Formula	System	Functional	Remark	Band composition (share of the assigned motion) [%]
α-cristobalite SiO2(101) with 4.9 single silanols per nm²	band of the bend of OH bonded to Zr (mixed with the motion of the slab's own bonds; torsion of OH bonded to Si; one mode per cell) at the reacting site before the step Zr-O-H* + HfCl4 → Zr-O-HfCl3* + HCl (earlier: ZrCl4 binds at O-H and loses Cl as HCl, then H2O replaces the grafted group's Cl with OH, releasing HCl (three times)), 1.6 nm² cell	r2SCAN+rVV10	less sure, as it couples to atoms that were held	41